DFT results

| crystal | space group | functional | result |
|---|---|---|---|
| InSiO₃ | No. 162 | HSE06 hybrid DFT | calculated least direct gap 4.35 eV; calculated band gap with spin-orbit coupling 4.36 eV |
| Zr₂PbC MAX phase | - | r2SCAN meta-GGA | calculated band gap 0.00 eV |
| ZrCuSiAs | No. 129 | revTPSS | magnetic moment 0.00 μB per atom |
| vanadium metal | No. 229 | r²SCAN+rVV10 | formation energy 0.00 eV per atom |